compound & case & method & remark & (+2/+1) charge transition level above the a-In$_2$O$_3$ VBM [eV] \\
\hline
oxygen vacancy with 2 adjacent Hf replaced by 2 La near the interface between amorphous HfO$_2$ and amorphous In$_2$O$_3$ & z = 1.0 Å into amorphous HfO$_2$, with z = 0 at interface 1 & TASK & one site in one model; a metastable level in HSE06; involves a charge at which the stack's own anions bond to each other; the same calculation in HSE06 missed its lab check & 0.87 \\